P on In's site near the interface of Al2O3 on In-terminated InP(001), 0.4 Å into the InP from interface 1, the upper cation-terminated (001) face of InP against Al2O3, at a site bonded to 3 O + 2 P by r2SCAN (remark: one site in one model; includes a wider rearrangement of the stack; a charge may be bound only by the small cell; the same calculation in HSE06 missed its lab check) → transition level above valence band of InP (+2/0) 0.64 eV